Computed values

Crystal; Space group; Case; Theory; Result; measured
NbVF₆; P2/c, No. 13; -; r2SCAN+U; net magnetization 0.5 μB/atom; -
Ca₄TiO₅; R-3, No. 148; -; r2SCAN+U; computed direct gap E_g^dir 1.22 eV; -
Hf3P4; R-3m; -; r2SCAN+rVV10; "density 8.13 g cm⁻³; E_coh per atom 6.01 eV per atom; total density of states (TDOS) at E_F 0.336 per eV per atom"; -
Rb3Hg2; Immm; -; r²SCAN; volume 49 Å3/atom; -
L12 VCo₃; -; double counting: fixed, bands: r2scan, kelvin: 600; r2SCAN+DMFT at 600 K with a fixed double counting, paramagnetic; "DMFT bandgap E_g in the PM phase 0.0 eV; m*/m_band (DMFT) 1.40; Sommerfeld parameter γ per f.u. in dynamical mean-field theory (DMFT) 8.6 mJ/(mol K²); long-time μ_loc (DMFT) 0.20 μ_B; maximum DMFT instantaneous local moment √⟨m_z²⟩ 1.81 μ_B"; -
Ni2GaAlS5; P3m1; -; r2SCAN+rVV10; "density 3.83 g cm⁻³; energy relative to the most stable decomposition products 8 meV/atom; E_coh per atom 4.36 eV per atom"; -
ScF₃; Pnma, No. 62; -; r²SCAN; ΔH_f -4.2 eV per atom; ScF3 (Pm-3m): formation enthalpy -1658 kJ/mol (298 K)
W₅AuBi; P2/m, No. 10; -; r²SCAN; ΔH_f 0.1 eV per atom; -
Cu₃Al; C2, No. 5; -; r2SCAN+rVV10; net magnetization 0.0 μB/atom; -
HfO(CO₃); P2₁/c, No. 14; -; r2SCAN+rVV10; net magnetization 0.0 μB/atom; -
LiAgAl₂Te₄; I-4, No. 82; -; r2SCAN+rVV10; "density 4.72 g cm⁻³; energy relative to the most stable decomposition products -1 meV/atom; E_coh per atom 3.40 eV per atom"; -
Ti₄CdB₆; P-6m2, No. 187; -; r²SCAN; volume 10 Å3/atom; -
Lu₃CuO₆; Ibca, No. 73; -; r2SCAN+U; volume 13 Å3/atom; -
Ga₂Sn₂O₅; C2, No. 5; -; r2SCAN+rVV10; net magnetization 0.0 μB/atom; -
TaFe₂; P6₃/mmc, No. 194; -; r²SCAN; "self-consistent r2SCAN anisotropy field 1.1 T; self-consistent r2SCAN magnetic hardness parameter 0.68; self-consistent r2SCAN energy-product limit 306 kJ/m³; r2SCAN saturation magnetization μ_0M_s 1.24 T"; -
Sr₂AlSbO₅; P-1, No. 2; -; r²SCAN; computed bandgap 3.2 eV; -